First-principles data

underdense amorphous InGaZnO4 of density 5.53 g/cm³, O atom (bonded to 3 In and 1 Ga; 3.44 Å from the defect) at an O vacancy (charge +2; the missing O was bonded to 3 In; nearest metals In at 2.3 Å, In at 2.4 Å, In at 3.0 Å, Ga at 3.5 Å and In at 3.6 Å) by r2SCAN meta-GGA (remark: not checked against measurements; a learned potential made the glass; includes a lasting rearrangement of the glass; without the cell's charged background, about 0.2 eV higher per unit of positive charge; with the core hole its sign may differ) -> initial-state O 1s binding-energy shift (relative to its element's mean in the defect-free film) 0.57 eV, initial-state O 1s binding-energy shift (relative to the same atom without the defect) -0.21 eV